formula	symmetry	case	functional	remark	result
rocksalt zirconium nitride	-	-	PBEsol + Boltzmann transport	the same calculation in r2SCAN missed its lab check	electron mean free path at 295 K, as ρλ over the phonon-limited resistivity 6.06 nm; current-weighted electron mean free path at 295 K 6.28 nm
single gas-phase pair of neutral La and Ir atoms	-	lowest electronic state found, spin-unrestricted	scalar-relativistic r2SCAN	-	expectation value of S² (0.9 Å apart) 0.00; expectation value of S² (1 Å apart) 0.00; expectation value of S² (1.1 Å apart) 0.00; expectation value of S² (1.2 Å apart) 0.00; expectation value of S² (1.3 Å apart) 0.00; expectation value of S² (1.4 Å apart) 0.00
orthorhombic Ca2InN	Cmcm, orthorhombic	r2SCAN structure, axes a < c < b	r2SCAN	-	product ρλ of resistivity and mean free path (constant mean free path, along a) 17.0 ×10⁻¹⁶ Ω m²; product ρλ of resistivity and mean free path (constant mean free path, along b) 515 ×10⁻¹⁶ Ω m²; product ρλ of resistivity and mean free path (constant mean free path, along c) 33.1 ×10⁻¹⁶ Ω m²; product ρλ of resistivity and mean free path (constant mean free path, from the conductivity's mean over directions) 33.0 ×10⁻¹⁶ Ω m²
the aqueous cleavage of the Mo-O bond of MoO2(OH)-OMoO2OH (a cluster model of MoO3) by H2SO4	-	3 further explicit waters, etchant at 1 mol/L, its parts already together, a path on which the metal first binds the new group	B3LYP-D4/C-PCM	this method missed its lab check; rough, as its top isn't a saddle; the metal has fewer neighbors than in many solids, so may react far more easily than its film; the metal may hold too few waters; ωB97M-V's barriers on metals are below measured ones; forms with a further bridge, which can be much lower, were left out	Gibbs energy rise at 25 °C (between the two points that set ωB97M-V's barrier) 29.0 kJ/mol
Mo5Si3	I4/mcm	Mo on Si's site paired with one Si vacancy	RPBE + transition-state theory with r2SCAN vibrations	the same calculation in r2SCAN missed its lab check on diffusion in compounds	log10 of the defect's own diffusion coefficient in cm²/s at 300 °C (along c) -32.2
aqueous reaction Si(NH2)2F-NH2 + HF + H3O⁺ (Si–N cleavage, silicon nitride cluster model)	-	3 further explicit waters, etchant at 1 mol/L, its parts already together, associative path	PBE0-D3(BJ)/SMD//B3LYP-D4	this method missed its lab check	Gibbs energy of the fourth intermediate relative to the separated reactants (adduct, 25 °C) -106.8 kJ/mol; Gibbs energy of the third transition state relative to the separated reactants (3 H transfers, 25 °C) -101.1 kJ/mol; Gibbs energy of the fifth intermediate relative to the separated reactants (adduct, 25 °C) -172.9 kJ/mol; Gibbs energy of the fourth transition state relative to the separated reactants (Si-N breaks, 25 °C) -115.9 kJ/mol; Gibbs energy of the product complex relative to the separated reactants (25 °C) -183.3 kJ/mol
wurtzite AlN	P63mc	interstitial Al, charge +3	r2SCAN	such values missed their lab check	initial-state N 1s binding-energy shift from the perfect crystal (one atom 1.8 Å from the defect's centre) 1.65 eV; initial-state N 1s binding-energy shift from the perfect crystal (mean over 2 atoms 2.0 Å from the defect's centre) 2.38 eV; initial-state N 1s binding-energy shift from the perfect crystal (mean over 2 atoms 2.1 Å from the defect's centre) 2.45 eV; initial-state N 1s binding-energy shift from the perfect crystal (one atom 2.5 Å from the defect's centre) 1.98 eV; initial-state N 1s binding-energy shift from the perfect crystal (one atom 3.6 Å from the defect's centre) 1.23 eV; initial-state N 1s binding-energy shift from the perfect crystal (one atom 4.1 Å from the defect's centre) 2.36 eV
the reaction SiClI3* → SiI3* + Cl* on Si-terminated tetragonal MoSi2(112)	-	-	RPBE//rev-vdW-DF2	an adsorbate has partly split; the barrier may be far too high, as the path may not begin at the reactant's lowest pose; DFT didn't follow the whole path; an earlier saddle may be higher	activation barrier from the adsorbed reactant 0.76 eV